Computed values

- Si, aluminum in an interstitial position (Al_i), with the pure elements as reservoirs: rev-vdW-DF2 with HSE06 band edges (remark: a lower state may be missing; not checked against measurements) defect formation energy at mid-gap 2.59 eV, stable charge state q at midgap EF 1 e
- Si0.5Ge0.5(100)-(2×1), with one H on each dimer atom, after adsorbing 3.3 HF per nm², removal of one surface atom as GeF4(g), 1.23 nm² cell: r2SCAN+rVV10 (remark: not checked against measurements; a rebuilt layer, which a real surface needn't reach; an upper bound; one random arrangement of the alloy) removal energy at the easiest site found, with any ligands taken from the surface 6.31 eV
- amorphous Si3N4 film surface with NH2 and NH site densities of 4.3 and 4.3 nm⁻², respectively, reaction [C5H9O2]* + HfCl4 → Cl* + [C5H9O2]HfCl3 at a full inhibitor layer of pivalic acid (bound by tBuCOOH + NH2* → C5H9O2* + NH3; 3.4 per nm²), 1.16 nm² cell: r2SCAN+rVV10 (remark: not checked against measurements; from a constrained structure, not a true saddle; its edge-sharing tetrahedra may be unusually reactive; one patch of a glass that a learned potential made; the slab has a lower form) ΔETS (vs. separated reactants) 3.37 eV, Ea from the adsorbed state 3.75 eV
- substitutional Cu on the Sc site at the Σ5 (310)[001] symmetric tilt grain boundary in L1₂-ordered Al3Sc, substituting for Sc 1.3 Å from the boundary plane, one solute atom per 1.06 nm²: DFT-r2SCAN (remark: not checked against measurements) ΔE_seg from a substitutional site in bulk Al3Sc (negative = attractive) -0.79 eV
- (0001) surface of GaN, three quarters of its topmost gallium atoms capped by OH and the remainder by H2O, following adsorption of 1.9 HCl per square nanometer, removal of one surface atom as NH3(g), 1.05 nm² cell: r2SCAN+rVV10 (remark: not checked against measurements; a rebuilt layer, which a real surface needn't reach; an upper bound; the polar slab has an unscreened field; the starting surface has a lower form) removal energy at the easiest site found, with any ligands taken from the surface 1.23 eV
- bcc Mo(110) / 3 atomic planes of N-terminated rock-salt TiN(111) / fcc Cu(111) junction, listed from the bottom up, matched at 10:9:12 surface cells, strained by up to 1.9%, each crystal's close-packed rows turned from the last one's by 0° then 29°: DFT-PBEsol (remark: the same calculation in r2SCAN missed its lab check; an idealized interface) Wad of the Mo(bottom)/TiN interface 8.47 J/m², interface work of adhesion, TiN/top Cu 2.38 J/m²
- gaseous InCl2(OH), name: dichloro(hydroxo)indium: binary-encounter-Bethe (BEB) theory on Hartree-Fock orbitals with an ωB97M-V threshold (remark: not checked against measurements) total electron ionization cross section at 12 eV 0.0581 Å², total electron ionization cross section at 15 eV 1.19 Å², total electron ionization cross section at 20 eV 3.77 Å², total electron ionization cross section at 30 eV 7.18 Å², total electron ionization cross section at 50 eV 10.3 Å², total electron ionization cross section at 70 eV 11.1 Å²
- hydroxylated m-ZrO2(-111) slab carrying 4.5 bridging OH per nm², reaction [C6H6N]* + MoCl5 → Cl* + [C6H6N]MoCl4* at a full inhibitor layer of aniline (bound by aniline + OH* → C6H6N* + H2O; 2.3 per nm²), 1.33 nm² cell, gas at 10 Pa: transition-state theory on HSE06-D3(BJ)//r2SCAN+rVV10 (remark: not checked against measurements; from a constrained structure, not a true saddle; in the adsorbed product the ligand only bridges to the surface; the product can fall back, so it assumes a further step that takes 1 s; with estimated vibrations) log10 of the net turnover frequency in s⁻¹ at 250 °C, neglecting competing reactions -5.7, log10 of the net turnover frequency in s⁻¹ at 400 °C, neglecting competing reactions -4.6, log10 of the net turnover frequency in s⁻¹ at 550 °C, neglecting competing reactions -3.8
- neutral Ar atom interacting with a neutral Xe atom in vacuum, lowest electronic state found, relative to the separate atoms: scalar-relativistic LDA (remark: the same calculation in r2SCAN missed its lab check on noble gases' repulsion below 80 eV) potential energy of interaction with the atoms 3.25 Å apart 0.028 eV, potential energy of interaction with the atoms 3.5 Å apart -0.025 eV, potential energy of interaction with the atoms 3.75 Å apart -0.035 eV
- neutral Al atom interacting with a neutral Ni atom in vacuum, lowest electronic state found, relative to the separate atoms: scalar-relativistic LDA (remark: not checked against measurements) potential energy of interaction with the atoms 0.2 Å apart 6952.4 eV, potential energy of interaction with the atoms 0.25 Å apart 4429.7 eV, potential energy of interaction with the atoms 0.3 Å apart 2892.5 eV, potential energy of interaction with the atoms 0.35 Å apart 1949.2 eV, potential energy of interaction with the atoms 0.4 Å apart 1358.6 eV, potential energy of interaction with the atoms 0.45 Å apart 972.5 eV
- MnCl2(10-14) surface, reaction Mn(PMe3)* + 2 Cl* → Mn vacancy + MnCl2(PMe3)(g) at a top Mn atom (originally bonded to 5 Cl), 1.58 nm² cell: ωB97M-V//r2SCAN+rVV10 (remark: not checked against measurements) energy change on desorption of the etch product 3.20 eV
- W(110) with 0.9×10¹⁴ cm⁻² O adsorbed on the terrace, etch step *W + *O → WO(g) (the W is an adatom, and takes O from the terrace), 1.13 nm² cell: r2SCAN+rVV10 r(W-O) at the TS, bond formed 2.00 Å, W–O distance at the saddle point, shorter of two bonds broken by the reaction 2.13 Å, W-O distance at the transition state, a bond that the reaction breaks, longer of two 4.01 Å, lower bound for the TS imaginary mode (magnitude) 75 1/cm
- bare, unpassivated (100) MgO, surface O atom (bonded to C of the adsorbate; 3.5 Å above the adsorbate-free surface's top heavy atom) beside reacted CF2 (split into CO (with O from the slab, on Mg) and 2 × F (on Mg)), coverage 0.71 per nm²: r2SCAN on r2SCAN+rVV10 geometries (remark: other products may be lower) initial-state Bader charge of O (no core hole) -1.15 e
- acidic Si–O hydrolysis (cluster: SiF3-OSi(OH)F2, model for: SiO2, etchant: aq. H3O⁺), 3 further explicit waters, etchant at 1 mol/L, associative path: ωB97M-V/C-PCM//B3LYP-D4 (remark: this method missed its lab check; probably too high, as the hydronium must stay beside the bond) ΔG‡ at 25 °C (maximum rise in G from the reactants or any prior minimum) 99.6 kJ/mol, base-10 logarithm of the per-bond Eyring rate in s⁻¹ at 25 °C and an etchant concentration of 1 mol L⁻¹ -4.6
- rutile-structured TiO2 with 2 aluminum substituted for titanium and 1 missing oxygen atom per 8 formula units, lowest arrangement found, (100) film clamped to the lattice of RuO2, space group P1, the ideal rutile cell's axes: r2SCAN+rVV10 (remark: not checked against measurements; functionals give different space groups; the cell is polar, so this may be a frozen ferroelectric's response; undoped rutile TiO2 comes out much too soft; includes local shifts around the defects) ionic polarization calculated from formal charges 17.8 μC/cm²
- amorphous InGaZnO4 of low density (5.53 g/cm³), Ga atom (neighbours O at 1.84, 1.85, 1.85 and 1.86 Å; nearest metal Zn at 3.11 Å; 4.58 Å from the defect) at an O vacancy (charge +1; the missing O was bonded to 2 In, 1 Ga and 1 Zn; nearest metals Ga at 1.7 Å, Zn at 2.0 Å, In at 2.5 Å, In at 2.9 Å and Ga at 3.2 Å): DFT-r2SCAN (remark: a learned potential made the glass; this form is never the stable one in HSE06) s-orbital spin population in the atom's PAW sphere 0.006 electrons, np↑ − np↓ within the atomic PAW sphere 0.007 electrons, d-orbital spin population in the atom's PAW sphere 0.001 electrons
- polar Pca2₁ phase of HfO2 with 6.25 cat.% Sr and compensating vacancies on 3.12% of O sites, stress-free, one quasi-random Hf30Sr2O62 cell, single domain, axis 1 the long one and 3 along the polarization as counted from fluorite: DFT-PBEsol (remark: not checked against measurements) piezoelectric modulus d33 -2.1 pm/V, piezoelectric modulus d31 -1.8 pm/V, piezoelectric modulus d32 -3.1 pm/V, piezoelectric modulus d15 -3.6 pm/V, piezoelectric modulus d24 5.8 pm/V, d33,f piezo coefficient of a clamped thin film (c-axis direction) -3.75 pm/V
- aqueous cleavage of the Si-O bond of Si(OSiH3)2(SiH3)-OSiH3 (a cluster model of silicon's native oxide) by acid hydrolysis with H3O⁺, 3 further explicit waters, etchant at 1 mol/L, associative path: PBE0-D3(BJ)/SMD//B3LYP-D4 (remark: this method missed its lab check; in ωB97M-V/SMD it lies below a neighboring minimum, so is no barrier from that side; probably too high, as the hydronium must stay beside the bond) Gibbs energy of activation for TS1 measured from the separated reactants (Si-O formation and H transfer, 25 °C) 91.9 kJ/mol
- pristine Al(111) surface, etch step HF(g) → F (on 1 Al) + H (on 3 Al) (HF breaking its H-F bond), 1.10 nm² cell: r2SCAN+rVV10 (remark: not checked against measurements) E_ads before reaction (negative = bound) -0.17 eV, reaction energy referenced to the separated reactants -1.27 eV
- c-BAs, vacancy–vacancy defect pair (V_As–V_B), in its lowest form at each charge: DD-r2SCAN (remark: not checked against measurements) ε(0/+1) − Ev 0.10 eV, shift per unit pressure of the (+1/0) defect level measured from the valence band edge, ET − EV -31 meV/GPa, pressure dependence of the (+1/0) level depth below EC, d(EC − ET)/dP 25 meV/GPa
- amorphous phase of In-Ga-Zn-O with 2:1:1 cation stoichiometry, O atom (bonded to 3 In; to 4 In without the defect; 2.24 Å from the defect) at an O vacancy (charge 0; the missing O was bonded to 3 In and 1 Ga; nearest metals In at 1.5 Å, In at 1.9 Å, Ga at 2.4 Å, In at 2.8 Å and Zn at 3.2 Å): DFT-r2SCAN (remark: not checked against measurements; a learned potential made the glass; includes a lasting rearrangement of the glass; with the core hole its sign may differ) O 1s binding energy shift without final-state effects, relative to the O average in the defect-free film -0.58 eV, ΔEB(O 1s, initial state) with respect to the same site in the defect-free cell 0.03 eV
- α-Al2O3 (0001) (hydroxylated, bridging OH: 15.3 nm⁻²), O atom (in C3H7AlO; bonded to C and Al) of the adsorbed product of the step O-H* + O-AlMe(OiPr)* → (O)2Al(OiPr)* + CH4 (earlier: AlMe2(OiPr) monomer binds at O-H and loses Me as CH4), coverage 0.73 per nm²: r2SCAN ΔSCF on r2SCAN+rVV10 geometries (remark: its lab check passed, but had no case like this; the product may have lower forms) EB(O 1s) (adsorbate-free surface E_vac = 0, calibrated to one experimental line) 535.40 eV, O 1s binding energy shift relative to the substrate peak 1.16 eV, initial-state term of ΔEB(O 1s) relative to the substrate line 0.50 eV, final-state (screening) contribution to the O 1s binding energy shift from the substrate line 0.66 eV
- amorphous Ga-Zn oxide (Ga:Zn = 5:1), Ga atom (with a share of the trapped electrons; neighbours O at 1.86, 1.88 and 1.93 Å; nearest metal Ga at 2.45 Å; 1.53 Å from the defect) at an O vacancy (charge 0; the missing O was bonded to 3 Ga; nearest metals Ga at 1.5 Å, Ga at 1.9 Å, Ga at 2.5 Å, Ga at 3.1 Å and Ga at 3.5 Å): DFT-r2SCAN (remark: such values missed their lab check; a learned potential made the glass; the sign means little, as η is near 1) ⁷¹Ga quadrupolar coupling constant C_Q 16.9 MHz, quadrupolar asymmetry 0.90
- bare Mo(110), Mo(CO)6 adsorbed on a full inhibitor layer of 2,2,6,6-tetramethyl-3,5-heptanedione (enol) (bound by Hthd → C11H19O2* + ½ H2; 1.3 per nm²), less one molecule per cell,, 1.54 nm² cell: transition-state theory on optB88-vdW//r2SCAN+rVV10 (remark: not checked against measurements; the adsorbed molecule has taken so much charge that it has all but reacted; with estimated vibrations) Arrhenius activation energy Ea,des for desorption of the intact molecule, T = 250 °C 4.60 eV, log10 of the rate coefficient for molecular desorption in s⁻¹ at 150 °C -34.3, log10 of the rate coefficient for molecular desorption in s⁻¹ at 250 °C -23.8, log10 of the rate coefficient for molecular desorption in s⁻¹ at 350 °C -16.7